{"formula": "rock salt GaN", "sg": "Fm-3m", "case": "neutral N vacancy, supercell size: 32 atoms", "xc": "GGA-PBEsol", "calculated occupied-unoccupied gap [eV]": 0.000}
{"formula": "GeCrTe3", "case": "Ga substituting for Cr in a sheet, 1 in 6", "xc": "GGA-PBEsol", "total magnetic moment per cell [μ_B]": 15, "max. atomic spin moment m_s [μ_B]": 2.997}
{"formula": "SiGe7", "sg": "P-43m", "case": "substitutional P on the Ge site (next to 4 Ge), sublattice concentration 1/56", "xc": "r²SCAN", "remark": "doubtful: it includes the strain energy of another functional's geometry", "substitution energy E_sub [eV]": 0.42}
{"formula": "PtTe2 (platinum telluride)", "case": "substitutional Bi on the Pt site in a sheet, sublattice concentration 1/12", "xc": "GGA-PBEsol", "CBM depth below vacuum [eV]": 4.75}